DFT results

compound & symmetry & system & theory & remark & result \\
\hline
amorphous HfO₂ with 6.7×10¹⁴ OH/cm² & - & reaction OH* + benzotriazole → C6H4N3* + H2O, 1.19 nm² slab cell, gas phase at 10 Pa & transition-state theory on optB88-vdW//r²SCAN+rVV10 & not checked against measurements; one patch of a glass that a learned potential made; other bonds change too & Arrhenius activation energy for desorption of the gaseous product at 250 °C 1.75 eV; common logarithm of k_des in s⁻¹ for the volatile product at 250 °C 0.0 \\
H₂S on hydroxylated w-ZnO(0001) with 5.6 bridge-bonded OH per nm² & - & coverage 0.92 per nm², reacted: split into SH (on Zn) and H (on O), 1 S-H bond opened & HSE06-D3//r²SCAN+rVV10 & not checked against measurements; the slab has an unscreened polarization field; other products may be lower & reaction energy for chemisorption from the gas, with reaction at the surface (negative = exothermic) -2.13 eV \\
a-InGaZnO (In:Ga:Zn = 1:1:4) & - & Zn atom (neighbours O at 1.92, 1.97, 1.99 and 2.03 Å; H at 2.02 Å; nearest metal Zn at 2.94 Å; 2.02 Å from the defect) at interstitial H (charge 0; as H on metal; nearest metals Zn at 1.8 Å, Zn at 2.0 Å, In at 2.4 Å, Zn at 2.6 Å and In at 3.0 Å) & HSE06 on r²SCAN geometries & a learned potential made the glass; the structure isn't a minimum in HSE06; the isotropic part lacks core polarization; this form is never the stable one in HSE06 & ⁶⁷Zn isotropic hyperfine parameter A_iso -25.5 MHz; smallest-magnitude principal value of the ⁶⁷Zn hyperfine tensor -18.0 MHz; ⁶⁷Zn HFC tensor principal value of intermediate magnitude -28.4 MHz; principal ⁶⁷Zn hyperfine coupling constant of largest magnitude -30.3 MHz \\
a Si dangling bond (backed by two N and one O) near the interface of Si2N2O on Si(001) & - & 3.4 Å into the amorphous Si2N2O from interface 2, total charge 0, reaction: Si-H → bare Si + H on a nearby anion & r²SCAN & one path at one site in one model; a route with other bond changes is lower; not checked against measurements & forward reaction barrier 2.97 eV; reverse barrier 0.35 eV \\
aqueous cleavage of the Si-C bond of Si(OH)3-CH2OH (a cluster model of a low-k film, as made or after a plasma) by acid hydrolysis with H3O⁺ & - & 3 additional explicit water molecules, 1 M etchant, associative pathway, not the lowest path found & PBE0-D3(BJ)/SMD//B3LYP-D4 & this method missed its lab check; probably too high, as the hydronium must stay beside the bond & Gibbs free energy barrier at 25 °C (largest rise from the reactants or any preceding minimum) 196.1 kJ mol⁻¹ \\
gaseous RhOCl(CO)2 & - & - & PBE0-D3(BJ)//ωB97X-D3(BJ) & the singlet is spin-contaminated, so the true gap may be twice this & energy of the singlet state with respect to the triplet state 27.6 kJ mol⁻¹ \\
diamond cubic Si & Fd-3m & Al on Si's site next to In on Si's site, charge -1, spin 1/2, about C3v symmetry, nucleus: Si with 4 Si at 2.35 to 2.36 Å, 3.68 Å from the atom with the most spin, mean of 3 alike & HSE & the isotropic part lacks core polarization & A_iso(²⁹Si) -20.2 MHz; b(²⁹Si) (A∥ = a + 2b) -3.46 MHz \\
initially clean Ir(111) after adsorption of 1.3 N atoms per nm² & - & simulation cell with a 0.76 nm² cross-section parallel to the surface & r²SCAN+rVV10 & this method missed its lab check on level shifts & electron work function 5.67 eV; work function change upon surface modification 0.02 eV \\
interstitial F in the subsurface of Si-terminated C54-TiSi₂(111) & - & axes a < b < c, the most weakly bound atom of an adsorbed layer of 4.4 F atoms/nm² (3 per cell), with the others left on the surface, most stable site up to 2.15 Å deep & BEEF-vdW on rescaled rev-vdW-DF2 geometries & the same calculation in rev-vdW-DF2 missed its lab check on pure metals; the clean surface is partly reconstructed; reference state: metastable, as a structure with another adatom moved lies lower & energy difference ΔE with respect to F at the surface adsorption site 3.07 eV \\
NH₃/NiSi₂(111) (Si-terminated) & - & - & rev-vdW-DF2 & - & ZPE change on adsorption 0.11 eV; net Bader charge of the adsorbate 0.02 e; work function change upon adsorption at one adsorbate per 1.15 nm² -0.97 eV; upper end of the adsorbate's harmonic vibrational spectrum 3382 cm⁻¹ \\
β-Si3N4 & P63/m & P on Si's site next to P on Si's site, charge +1, spin 1/2, about C1 symmetry, nucleus: Si with 4 N at 1.72 to 1.75 Å, 5.99 Å from the atom with the most spin & HSE & this charge is never the stable one; the isotropic part lacks core polarization & ²⁹Si HFC A_xx (principal value of smallest magnitude) -21.4 MHz; intermediate-magnitude principal value of the ²⁹Si hyperfine tensor -21.5 MHz; ²⁹Si A-tensor eigenvalue of greatest magnitude -25.7 MHz \\
the gas-phase reaction SiCl3(CH2CH2CH3) + Si(NH2)4 → Si(NH2)3(NHSiCl2(CH2CH2CH3)) + HCl & - & second reactant: a molecular model of an amino group; surface modeled: silicon nitride & transition-state theory with Eckart tunneling on r²SCAN-D4//ωB97X-D3(BJ) & not checked against measurements & log10 of the high-pressure-limit rate constant (cm³ molecule⁻¹ s⁻¹) at 100 °C -19.5; log10 of the high-pressure-limit rate constant (cm³ molecule⁻¹ s⁻¹) at 200 °C -18.8; log10 of the high-pressure-limit rate constant (cm³ molecule⁻¹ s⁻¹) at 300 °C -18.3; log10 of the high-pressure-limit rate constant (cm³ molecule⁻¹ s⁻¹) at 400 °C -17.9 \\